First-principles data

Sn3SiO8 (space group P2/m) was studied in DFT (PBE), where its bulk modulus equals 192 GPa.

ordered LiGa0.5Al0.5O2 (space group C2/m) was studied in DFT (PBEsol), where its bulk modulus equals 141 GPa.

Within DFT (r2SCAN), bismuth vanadate (space group P4/nbm) is found to have a bulk modulus of 136 GPa. As measured, BiVO4 (C2/c) has a bulk modulus of 150 GPa.

Within DFT (PBE), diamond-cubic Ge (space group Fd-3m) is found to have a bulk modulus of 60 GPa. In experiments on Ge (Fd-3m), the bulk modulus is 77.2 GPa (diamond, 298 K).